First-principles data

With rev-vdW-DF2, we obtain for tetragonal Rh$_3$CuIn$_4$ [No. 123] a calculated E$_{gap}$ of 0.00 eV. Calculations on orthorhombic PbAl$_2$SnO$_6$ [No. 38] with PBEsol yield a calculated E$_{gap}$ of 1.23 eV. Calculations on cubic ZrAuGa [No. 216] with SCAN+rVV10 yield a calculated E$_{gap}$ of 0.94 eV. Calculations on MgZn4S3Te2 [Imm2] (+2% uniaxial strain along [100]) with RS-DDH yield a calculated E$_{gap}$ of 2.25 eV. Calculations on orthorhombic LuScS$_2$Cl$_2$ [No. 25] with SCAN+rVV10 yield a calculated E$_{gap}$ of 2.47 eV. Calculations on orthorhombic RbPS$_3$ [No. 71] with r2SCAN yield a calculated E$_{gap}$ of 2.09 eV. Calculations on rhombohedral SiSbSe$_3$ [No. 148] with optB88-vdW yield a calculated E$_{gap}$ of 0.38 eV. With r2SCAN, we obtain for rhombohedral Sc$_2$SeS [No. 160] a calculated E$_{gap}$ of 0.00 eV. With SG4, we obtain for cubic MgLa$_2$Al [No. 225] a calculated E$_{gap}$ of 0.00 eV. Calculations on tetragonal Ba$_2$OTe [No. 129] with HSE06 yield a calculated E$_{gap}$ of 2.65 eV. Experimentally, it has an optical gap of 3.0 eV (approximate value). With rev-vdW-DF2, we obtain for AlGa3P2Bi2 [C2] (remark: doubtful: the gap is so narrow that the bands may be crossed or inverted) a calculated E$_{gap}$ of 0.11 eV. With PBEsol, we obtain for orthorhombic Zr$_2$AgIn [No. 25] a calculated E$_{gap}$ of 0.00 eV. With HSE06, we obtain for tetragonal Y$_2$ScInN$_4$ [No. 123] ((001) biaxial strain, ε = +3%) a calculated E$_{gap}$ of 0.46 eV. Calculations on AlN [Fm-3m] with HSE06 yield a calculated E$_{gap}$ of 6.14 eV. Experiment gives AlN (adamantine, P63mc) a band gap of 6.2 eV (300 K). With r2SCAN, we obtain for cubic ScCu$_4$Sn [No. 216] a calculated E$_{gap}$ of 0.00 eV. With HSE06, we obtain for tetragonal Y$_2$Sc$_2$Sn$_2$N [No. 139] a calculated E$_{gap}$ of 0.00 eV. With MS0, we obtain for orthorhombic K$_2$Na$_2$HfTe$_4$ [No. 21] a calculated E$_{gap}$ of 2.27 eV. Calculations on CuAlSe2 [Pm] (at 0.5 GPa) with HSE06+D3(BJ) yield a calculated E$_{gap}$ of 2.05 eV. In the lab, CuAlSe2 (chalcopyrite, I-42d) at ambient pressure shows a band gap of 2.67 eV. Calculations on rhombohedral NaBa$_2$AgBr$_6$ [No. 146] (under 1 GPa pressure) with HSE06 yield a calculated E$_{gap}$ of 4.33 eV. With HSE06+D3(BJ), we obtain for rhombohedral WSTe [No. 160] ((0001) biaxial strain, ε = -0.5%) a calculated E$_{gap}$ of 1.09 eV. Calculations on orthorhombic VWCN [No. 38] with HISS yield a calculated E$_{gap}$ of 0.00 eV. With HSE06, we obtain for CaCoGeSi2 [I4mm] a calculated E$_{gap}$ of 0.00 eV. With HSE06, we obtain for hexagonal hafnium diselenide [No. 186] a calculated E$_{gap}$ of 1.23 eV. As measured, HfSe2 (1T) has a band gap of 1.1 eV (indirect). With sX-LDA, we obtain for bismuthinite (bismuth trisulfide) [No. 62] ((100) biaxial strain, ε = +1.5%) a calculated E$_{gap}$ of 1.68 eV. Measurements on unstrained Bi2S3 (Pnma) find a band gap of 1.3 eV (direct).